First-principles data

formula & space group & system & functional & result \\
\hline
CdGePBi & R3m & - & r²SCAN & volume 25.6 Å³ per atom \\
Zn$_2$Mg$_2$Si$_4$P$_3$N$_5$ & P1 & ε_[100] = -1%, uniaxial & PBE & mean electron mass 0.62 electron masses \\